DFT results

Task: estimate the HSEsol result for substitutional W on the Mo site (8-fold site) in tetragonal TaMo₄ [I4/mmm, #139] (1 in every 20 substituted).
Answer: density of states within about 0.4 eV of the Fermi energy 0.340 states/eV per atom

Q: What does LDA give for substitutional Hf on the Fe site in awaruite (Ni₃Fe) (1 in every 8 substituted)?
A: The density of states within about 0.4 eV of the Fermi energy is 0.988 states/eV per atom, the near-E_F spin polarization is -48.86 %, the M_tot per cell is 32.19 μB and the highest spin magnetic moment among all atomic sites is 2.813 μB.

Q: What does SG4 give for monoclinic Ti₄TaGe₃ [C2/c, #15]?
A: The density of states within about 0.4 eV of the Fermi energy is 0.857 states/eV per atom.

Task: estimate the r²SCAN result for substitutional Lu on the Y site in ThSi2-type YSi₂ (1 in every 10 substituted).
Answer: density of states within about 0.4 eV of the Fermi energy 0.398 states/eV per atom

Q: What does GGA-PBEsol give for substitutional Br on the S site in O3-LiTiS₂ (5.56% Br-doped)?
A: The density of states within about 0.4 eV of the Fermi energy is 0.450 states/eV per atom.

Q: What does vdW-DF2 give for a neutral missing Ni atom in tetragonal NiAg₂Zn₅ [I4/mmm, #139] (32-site supercell)?
A: The density of states within about 0.4 eV of the Fermi energy is 0.270 states/eV per atom.

Q: What does vdW-DF-cx give for trigonal BaLaPd₂As₂ [P3̄m1, #164]?
A: The density of states within about 0.4 eV of the Fermi energy is 0.371 states/eV per atom.

Task: estimate the HSE03 result for a neutral Sb antisite on the Pt site (6-fold site) in tetragonal CaPt₇Sb₂P₂ [I4/mmm, #139] (24-site supercell) (remark: doubtful: the average over energy may be far from the value at the Fermi level itself, and can even change the other way).
Answer: density of states within about 0.4 eV of the Fermi energy 0.318 states/eV per atom

Task: estimate the r²SCAN result for substitutional Sc on the Mn site in cubic MnRu₂Sb [Fm3̄m, #225] (1 in every 8 substituted).
Answer: density of states within about 0.4 eV of the Fermi energy 0.466 states/eV per atom, near-E_F spin polarization 82.03 %, M_tot per cell 28.82 μB and highest spin magnetic moment among all atomic sites 3.805 μB

Task: estimate the LDA result for substitutional Pb on the Ti site (14-fold site) in orthorhombic Ti₄GeN₂ [Cmcm, #63] (1 in every 24 substituted).
Answer: density of states within about 0.4 eV of the Fermi energy 0.527 states/eV per atom

Q: What does LDA give for hexagonal AgIn [P6/mmm, #191]?
A: The density of states within about 0.4 eV of the Fermi energy is 0.355 states/eV per atom.

Q: What does r²SCAN+D3(BJ) give for a neutral Ga antisite on the Al site in tetragonal Zr₂Pd₂Cu₂GaAl [P4̄m2, #115] (32-site supercell)?
A: The density of states within about 0.4 eV of the Fermi energy is 0.380 states/eV per atom.